Within HISS, P substituting for N in Ta5MoN6 in P-6 (16.7% P) is found to have a DOS within ~0.4 eV of E_F of 0.199 states/eV per atom.